DFT results

Q: What does GGA-PBEsol give for polar Pca2₁ HfO2 containing Sr on 3.12% of cation sites together with compensating O-site vacancies on 1.56% of O sites ((111) film at -1% biaxial strain, one quasi-random Hf31SrO63 cell, single domain, axis 1 the long one and 3 along the polarization as counted from fluorite) (remark: not checked against measurements)?
A: The elastic stiffness constant C11 is 395 GPa, the elastic stiffness constant C22 is 379 GPa, the elastic stiffness constant C33 is 373 GPa, the elastic stiffness constant C23 is 128 GPa, the elastic stiffness constant C13 is 126 GPa and the elastic stiffness constant C12 is 158 GPa.

Q: What does DFT-LDA give for wurtzite GaN doped with 8.33% Y on the cation sites ((0001) film at +3% biaxial strain, one quasi-random Ga44Y4N48 cell, single domain) (remark: not checked against measurements)?
A: The elastic stiffness constant C11 is 281 GPa, the elastic stiffness constant C12 is 100 GPa, the elastic stiffness constant C13 is 96 GPa, the elastic stiffness constant C33 is 290 GPa and the elastic stiffness constant C44 is 92 GPa.

Task: estimate the GGA-PBEsol result for wurtzite Al0.75Sc0.25N doped with 8.33% La on the cation sites ((0001) film at 0% biaxial strain, one quasi-random Al32Sc12La4N48 cell, single domain) (remark: not checked against measurements).
Answer: elastic stiffness constant C11 255 GPa, elastic stiffness constant C12 138 GPa, elastic stiffness constant C13 117 GPa, elastic stiffness constant C33 211 GPa and elastic stiffness constant C44 77 GPa

Q: What does DFT-LDA give for polar orthorhombic (Pca21) Hf0.25Zr0.75O2 with Ce on 6.25% of the cation sites (stress-free, one quasi-random Zr23Hf7Ce2O64 cell, single domain, axis 1 the long one and 3 along the polarization as counted from fluorite) (remark: not checked against measurements)?
A: The elastic stiffness constant C11 is 395 GPa, the elastic stiffness constant C22 is 392 GPa, the elastic stiffness constant C33 is 373 GPa, the elastic stiffness constant C23 is 137 GPa, the elastic stiffness constant C13 is 132 GPa and the elastic stiffness constant C12 is 167 GPa.

Task: estimate the r²SCAN result for wurtzite-type Al0.67Sc0.33N with calcium substituted on 2.08% and silicon on 2.08% of the cation sites (stress-free, one quasi-random Al30Sc16SiCaN48 cell, single domain) (remark: not checked against measurements).
Answer: elastic stiffness constant C11 303 GPa, elastic stiffness constant C12 143 GPa, elastic stiffness constant C13 130 GPa, elastic stiffness constant C33 210 GPa and elastic stiffness constant C44 99 GPa

Task: estimate the r²SCAN result for wurtzite Al0.75Sc0.25N doped with 12.5% La on the cation sites (stress-free, one quasi-random Al30Sc12La6N48 cell, single domain) (remark: not checked against measurements).
Answer: elastic stiffness constant C11 240 GPa, elastic stiffness constant C12 130 GPa, elastic stiffness constant C13 114 GPa, elastic stiffness constant C33 219 GPa and elastic stiffness constant C44 77 GPa

Task: estimate the GGA-PBEsol result for polar Pca2₁ ZrO2 containing Be on 9.38% of cation sites together with compensating O-site vacancies on 4.69% of O sites (stress-free, one quasi-random Zr29Be3O61 cell, single domain, axis 1 the long one and 3 along the polarization as counted from fluorite) (remark: not checked against measurements; a more distorted form of the stress-free polar phase is lower).
Answer: elastic stiffness constant C11 319 GPa, elastic stiffness constant C22 331 GPa, elastic stiffness constant C33 330 GPa, elastic stiffness constant C23 113 GPa, elastic stiffness constant C13 114 GPa and elastic stiffness constant C12 130 GPa

Task: estimate the r²SCAN result for wurtzite GaN doped with 8.33% La on the cation sites ((0001) film at +2% biaxial strain, one quasi-random Ga44La4N48 cell, single domain) (remark: not checked against measurements).
Answer: elastic stiffness constant C11 273 GPa, elastic stiffness constant C12 101 GPa, elastic stiffness constant C13 91 GPa, elastic stiffness constant C33 307 GPa and elastic stiffness constant C44 84 GPa